Calculated properties

Crystal, Case, Functional, Remark, Log10 of the forward rate constant in s⁻¹ (200 °C), Log10 of the forward rate constant in s⁻¹ (300 °C), Log10 of the forward rate constant in s⁻¹ (400 °C)
reaction Ru(Me-amd)2(CO)2* → Ru(Me-amd)2(CO)* + CO* on Ru(0001) precovered with 10.1 H per nm², "1.59 nm² cell, Me-amd: N,N'-dimethylacetamidinate", harmonic transition-state theory on r2SCAN+rVV10//rev-vdW-DF2, "the same calculation in rev-vdW-DF2 missed its lab check on clean surfaces' barriers; the search may have missed a lower arrangement of the layer; may be too fast, as any rise to the separated fragments isn't counted", 8.6, 9.2, 9.6